AM05 gives TaNbC (space group Pmc2_1) (remark: doubtful: it includes the strain energy of another functional's geometry) a mixing energy relative to Nb2C and Ta2C in the Pnma structure of -0.388 meV/atom.